First-principles data

Within HSE06 on r²SCAN geometries, cobalt on the gallium sublattice at a threading screw dislocation with b = [0001] in GaN in P6_3mc (Burgers vector [0001], line along [0001], lowest core structure found, one defect per 10.4 Å of line) (remark: the same calculation in r2SCAN missed its lab check in Si) is found to have a binding energy to the dislocation (positive = attractive) at a Fermi level 1.36 eV above the VBM of 2.11 eV and a binding energy to the dislocation (positive = attractive) at a Fermi level 3.07 eV above the VBM of 0.96 eV. Within r²SCAN ΔSCF on r²SCAN+rVV10 geometries, a surface Ti atom (bonded to 5 O, and to F of the adsorbate; 0.7 Å below the adsorbate-free surface's top heavy atom; one of 2 alike) beside intact adsorbed SiF4 on bare TiO2 anatase (101) surface (coverage 0.86 per nm²) (remark: its lab check passed, but had no case like this; at best metastable, as a reacted form is lower; less sure for a transition metal in a compound) is found to have a ΔBE(Ti 2p3/2) vs. the substrate peak of 0.05 eV, a ΔBE_initial(Ti 2p3/2) vs. substrate peak of -0.20 eV and a Ti 2p3/2 final-state shift vs. the substrate line of 0.25 eV. the reaction Ru(cymene)(chd)* → Ru(chd)* + cymene* on Ru(10-15) precovered with 0.6 cymene per nm² (1.69 nm² cell, chd: 1,3-cyclohexadiene, cymene: p-cymene) was studied in RPBE//rev-vdW-DF2 (remark: the barrier may be far too high, as the path may not begin at the reactant's lowest pose; the search may have missed a lower arrangement of the layer; the clean surface was searched harder than the layer), where its transition-state destabilization relative to the clean surface, both energies referenced to the gas (positive = less stable) equals 1.31 eV. Ta on Zr's site next to Y on Zr's site in monoclinic ZrO2 in P21/c (charge -1, spin 1/2, about C1 symmetry, nucleus: Zr with 7 O at 2.07 to 2.26 Å, 3.46 Å from the atom with the most spin) was studied in r²SCAN on HSE06 geometries (remark: hardly checked against measurements for such a metal; the isotropic part lacks core polarization; in a test radical the isotropic part was over 25% off the all-electron value), where its anisotropic component (A∥ − A_iso)/2 of the ⁹¹Zr hyperfine tensor equals -0.80 MHz. A Ga atom (bonded to 4 O at 1.85 to 1.87 Å) in amorphous Ga-Zn oxide (Ga:Zn = 1:1) (defect-free, quenched sample 5) was studied in r²SCAN (remark: such values missed their lab check; a learned potential made the glass), where its ⁷¹Ga quadrupole coupling constant (C_Q) equals 7.1 MHz and its EFG asymmetry parameter η equals 0.70. An ordered monolayer of the carboxylic acid C7H6O2 (R-COOH → RCOO* + ½ H2, R = phenyl) on clean W(110) single-crystal surface was studied in BEEF-vdW on rev-vdW-DF2 geometries (remark: not checked against measurements; a small difference, which magnifies errors; at one density or more, a carboxylate has bent over, and binds through its carbon too; at one density or more, a ring has leant over, and binds through its carbons), where its reaction energy per additional molecule as coverage goes from 3.54 to 4.04 nm⁻² (negative if favourable) equals -0.9 eV and its reaction energy per additional molecule as coverage goes from 4.04 to 4.72 nm⁻² (negative if favourable) equals -4.0 eV. An O atom (bonded to 3 In and 1 Ga at 1.89 to 2.33 Å) in amorphous In-Ga oxide (In:Ga = 1:5) (defect-free, quenched sample 7) was studied in r²SCAN (remark: such values missed their lab check; a learned potential made the glass), where its ¹⁷O quadrupole coupling constant (C_Q) equals -2.19 MHz and its EFG asymmetry parameter η equals 0.36. C on O's site in MgO in Fm-3m (net spin 1 μB at charge -1 and 0 μB at charge -2) was studied in HISS, where its mass-weighted lattice relaxation ΔQ between the -1 and -2 charge states equals 1.23 amu^½ Å and its largest atomic displacement between the -1 and -2 charge states equals 0.07 Å.